Computed values

Formula	Space group	Case	Method	Remark	Lattice thermal conductivity at 300 K (perpendicular to c) [W/(m K)]	Lattice thermal conductivity at 300 K (along c) [W/(m K)]
4H-SiC	P63mc	interstitial P, 4H polytype, charge +1, no free-carrier scattering, 1e20 defects/cm³	HSE06 (partly with r2SCAN force constants) + T-matrix and Boltzmann transport	the same calculation in r2SCAN missed its lab check on dopants that give free carriers; the defect's scattering is probably a little low; from a small supercell, whose images affect the defect strongly	169	148